* amorphous InGaZnO4 (cooled at 270 K/ps), In atom (neighbours O at 2.10, 2.11, 2.12, 2.12 and 2.29 Å; nearest metal Ga at 3.33 Å; 2.24 Å from the defect) at an O vacancy (charge +2; the missing O was bonded to 3 In and 1 Ga; nearest metals In at 2.0 Å, In at 2.2 Å, Ga at 2.8 Å, In at 2.8 Å and In at 3.5 Å): HSE06 ΔSCF on r²SCAN geometries (remark: not checked against measurements; a learned potential made the glass; the structure isn't a minimum in HSE06; includes a lasting rearrangement of the glass; without the cell's charged background, about 0.2 eV higher per unit of positive charge) In 3d core-level binding energy shift relative to the In average in the defect-free film 0.18 eV
* bare Ru(0001) slab, tricarbonyl(2,3-dimethylbutadiene)ruthenium adsorbed on a full inhibitor layer of pyridine (bound by pyridine → pyridine*; 2.5 per nm²), less one molecule per cell,, in-plane cell area 1.57 nm²: transition-state theory on optB88-vdW//r²SCAN+rVV10 (remark: not checked against measurements; with estimated vibrations) Arrhenius E_des for intact molecular desorption at 250 °C 3.09 eV, log10 of the first-order rate constant for molecular desorption in s⁻¹ at 150 °C -17.0, log10 of the first-order rate constant for molecular desorption in s⁻¹ at 250 °C -10.0, log10 of the first-order rate constant for molecular desorption in s⁻¹ at 350 °C -5.2